DFT results

ordered Mg₀.₇₅Zn₀.₂₅S (No. 221)
functional: PBEsol+U
theoretical gap between filled and empty levels: 0.104 eV

Ga₂NP (No. 115)
functional: PBE+D3
theoretical gap between filled and empty levels: 0.000 eV

CsCl-type RhSc, neutral Rh vacancy, periodic cell with 32 atoms
functional: r2SCAN
theoretical gap between filled and empty levels: 0.000 eV

CdPbTe₂ (No. 166), Bi-on-Te substitution, 1/14 substitution
functional: PBE+rVV10L
theoretical gap between filled and empty levels: 0.000 eV

AsGaPTl (No. 25), C-on-P substitution, 25% C doping, -0.75% biaxial strain in the (001) plane ({001} in the parent tetragonal cell)
functional: LDA
theoretical gap between filled and empty levels: 0.000 eV

Ag₃CsS₂ (No. 12), Cl-on-S substitution (site 1 of 2), 8.33% Cl-doped
functional: PBE
theoretical gap between filled and empty levels: 0.000 eV

GeSi5 (I-4m2), As substituting for Si (site 1 of 3), 1 in 25
functional: PBEsol
theoretical gap between filled and empty levels: 0.000 eV

ordered Mo₀.₂₅W₀.₇₅S₂ (No. 44), neutral W vacancy (site 1 of 2), periodic cell with 24 atoms
functional: PBE+D3(BJ)
remark: doubtful: the moment doesn't fit the electron count, so bands are partly filled on this k-mesh
theoretical gap between filled and empty levels: 0.000 eV

Mo₂SSe₂Te (No. 156), neutral Se vacancy (site 2 of 2), periodic cell with 24 atoms
functional: PBE+D3(BJ)
theoretical gap between filled and empty levels: 0.040 eV

InSb (indium antimonide), neutral In vacancy, periodic cell with 32 atoms
functional: PBE+D3(BJ)
theoretical gap between filled and empty levels: 0.000 eV

FeSi-type RuSi (P213), Al substituting for Ru, 6.25% Al
functional: PBEsol
theoretical gap between filled and empty levels: 0.000 eV

HfS₂Se₂Sn (No. 156), vanadium-on-Sn substitution, 1/4 substitution
functional: PBE+D3(BJ)
remark: doubtful: the moment doesn't fit the electron count, so bands are partly filled on this k-mesh
theoretical gap between filled and empty levels: 0.000 eV

F₂Li₃MnO₂ (No. 65), Ni-on-Mn substitution, 1/4 substitution
functional: HSE03
theoretical gap between filled and empty levels: 2.552 eV
net spin moment of the cell: 3 μB
largest spin moment on one atom: 3.710 μB

ordered Ge₀.₃₁₂₅Si₀.₆₈₇₅ (No. 6), neutral Si-on-Ge antisite (site 2 of 5), periodic cell with 32 atoms
functional: GFN1-xTB (tight binding)
theoretical gap between filled and empty levels: 0.000 eV

GaAl5P6 (C222), neutral P interstitial, 24-atom cell
functional: HSE06
theoretical gap between filled and empty levels: 0.000 eV

S₃Se₃Sn₂Ti (No. 156), neutral Se vacancy (site 1 of 3), periodic cell with 36 atoms
functional: PBE+D3(BJ)
remark: doubtful: the cells may differ in a second way, such as a distortion that only some of them made, so their differences needn't come from the stated change
theoretical gap between filled and empty levels: 0.198 eV

2H-WS2 (P63/mmc), neutral S-on-W antisite, 24-atom cell
functional: HSE06
theoretical gap between filled and empty levels: 0.631 eV

RuGa3 (P42/mnm), Pb substituting for Ga (3-fold site), 8.33% Pb
functional: MS2
theoretical gap between filled and empty levels: 0.000 eV

SnWS3Se (P3m1)
functional: r2SCAN+D3(BJ)
theoretical gap between filled and empty levels: 0.024 eV

ordered Sn₀.₁₂₅Si₀.₈₇₅ (No. 38), Bi-on-Sn substitution, 1/4 substitution
functional: WC
theoretical gap between filled and empty levels: 0.000 eV

ordered MoSe₁.₅Te₀.₅ (No. 156), Bi-on-Se substitution (site 3 of 3), -1.5% biaxial strain in the (0001) plane, 1/12 doping
functional: PBE0
theoretical gap between filled and empty levels: 0.000 eV

chalcopyrite copper indium diselenide (No. 122), Cd-on-In substitution, 1/8 substitution
functional: LDA
theoretical gap between filled and empty levels: 0.000 eV

Bi₂Sb₂Se₃Te₃ (No. 2), neutral Bi-on-Sb antisite, periodic cell with 30 atoms
functional: PBE+D3(BJ)
remark: doubtful: the k-points may have missed a band edge, or a crossing of bands
theoretical gap between filled and empty levels: 0.137 eV

Ga5Al3As8 (P3m1), neutral As-on-Ga antisite (site 2 of 5), 48-atom cell
functional: HSE06@PBE
theoretical gap between filled and empty levels: 0.683 eV